First-principles data

A surface Hf atom (bonded to 5 F and 2 O, and to Cl of the adsorbate; 1.1 Å below the adsorbate-free surface's top heavy atom) beside intact adsorbed AlCl3 on fluorinated monoclinic HfO2(-111) with a surface F density of 18.3 × 10¹⁴ cm⁻² (coverage 0.76 × 10¹⁴ cm⁻²) was studied in r2SCAN on r2SCAN+rVV10 geometries (remark: the surface is metastable, as it has a lower form; a bond of the surface opens; less sure, as electrons probably drifted into a level that the hole pulls down), where its atoms-in-molecules (AIM) charge on Hf with the core vacancy present and its charge counted equals 2.90 e.